crystal, space group, functional, remark, result
ML BiOBr on an Ir(111) electrode, -, r2SCAN+rVV10 with HSE06 band edges, "this method failed a lab check: a barrier's change between two contacts, against spectra", electron barrier -0.057 eV
PdAgAu, I4mm, r²SCAN, -, field gradient Vzz (Au) 2.17 ×10²¹ V/m²; field gradient's asymmetry (Au) 0.00; quadrupole coupling size (Au) 28.7 MHz; highest NQR line (Au) 14.3 MHz